DFT results

With r²SCAN+D3(BJ), we obtain for GaInS2 [R3m, #160] a length of lattice vector a of 3.719 Å, a cell parameter along the c axis of 47.82 Å, a crystal density of 4.325 g cm⁻³, a nearest-neighbor distance averaged over all atoms of 2.428 Å, a minimum first-shell distance around Ga of 2.369 Å and a longest Ga bond length in the first coordination shell of 2.439 Å.